Simulation summary

monoclinic hafnia, substitutional phosphorus on the oxygen site (P(O)), O site type: 3 × Hf at mean 2.08 Å, spin polarization 0 μB at q = +1 and 1 μB at q = 0 / HSE06 hybrid DFT (remark: it has rearranged away from the named sites; one charge is never the lowest (negative U)) / mass-weighted lattice relaxation ΔQ between the +1 and 0 charge states: 5.22 amu^½ Å / largest single-atom relaxation between charge states +1 and 0: 0.56 Å
the gas-phase ligand exchange Ru(CH3)Cp(CO)2 + BH3 → RuHCp(CO)2 + BH2CH3 / ωB97M-V//ωB97X-D3(BJ) / Eckart-barrier tunneling enhancement factor at the highest saddle point at 100 °C: 1 / Eckart-barrier tunneling enhancement factor at the highest saddle point at 200 °C: 1 / Eckart-barrier tunneling enhancement factor at the highest saddle point at 300 °C: 1 / Eckart-barrier tunneling enhancement factor at the highest saddle point at 400 °C: 1
gas-phase dissociation ZnCl(NEt2)⁻ → ZnCl + NEt2⁻ / ωB97M-V//ωB97X-D3(BJ) (remark: not checked against measurements) / dissociation energy (T = 0 K): 2.71 eV
LuPd2Si2 in I4/mmm, r2SCAN structure / r2SCAN + Boltzmann transport with a constant mean free path (remark: not checked against measurements) / relative resistivity change in a transverse magnetic field (orbital effect, averaged over three axes, B times mean free path of 100 T nm): 0.77 % / relative resistivity change in a transverse magnetic field (orbital effect, averaged over three axes, B times mean free path of 1000 T nm): 26 % / orbital magnetoresistance with field parallel to current (average of three axes, B times mean free path = 100 T nm): 0.34 % / orbital magnetoresistance with field parallel to current (average of three axes, B times mean free path = 1000 T nm): 13 %